Calculated properties

Formula; Space group; Method; Magnetic moment [μB/atom]
NaK2SbS3; Cmc21; r2SCAN meta-GGA; 0.0
FeGa3; P42/mnm; r2SCAN meta-GGA; 0.0
SnS; P4/nmm; rev-vdW-DF2; 0.0
OsReO4; P21212; r2SCAN meta-GGA; 0.0
cinnabar HgTe; -; DFT (PBE); 0.0
Cs2AgAu; Amm2; DFT (PBE); 0.0
GaZn2CuS4; Pmn21; r2SCAN meta-GGA; 0.0
LuNaP2S6; P-1; r2SCAN meta-GGA; 0.0